DFT results

Se3S [P3121] | r2SCAN+rVV10 | formation energy per atom 0.03 eV/atom
Sc2AsSe [I41/amd] | DFT (r2SCAN) | formation energy per atom -1.76 eV/atom
CuPt₂TiO₇ [#2] | r2SCAN+U | formation energy per atom -1.39 eV/atom
BaB₂C₁₆ [#65] | DFT (r2SCAN) | formation energy per atom -0.11 eV/atom
mercury(I) molybdate (Hg₂MoO₄) [#14] | hybrid DFT (HSE06) | formation energy per atom -1.26 eV/atom
PaOsSb [#216] | DFT (r2SCAN) | formation energy per atom -0.44 eV/atom
SmCuO₃ [#62] | r2SCAN+U | formation energy per atom -2.26 eV/atom
Na₃SbSe₃ [#198] | r2SCAN+rVV10 | formation energy per atom -0.99 eV/atom
GeRuO₄ [#65] | DFT (LDA) | formation energy per atom -1.60 eV/atom
MoTe₃O₉ [#159] | r2SCAN+rVV10 | formation energy per atom -1.41 eV/atom
In4BiTe2 [I41/amd] | r2SCAN+rVV10 | formation energy per atom -0.14 eV/atom
Ga2O3 [Immm] | r2SCAN+U | formation energy per atom -2.05 eV/atom [measured: Ga2O3 (C2/m): formation enthalpy = -1089 kJ/mol (298.15 K)]